* wurtzite CdSe (space group P63mc): DFT-LDA hole mass (harmonic mean over directions) 0.131 m_e [lab value: hole mass = 0.6 m_e]
* pyrite FeS2 (space group Pa-3), at 10 GPa: GLLB-SC (remark: doubtful) hole mass (harmonic mean over directions) 1.930 m_e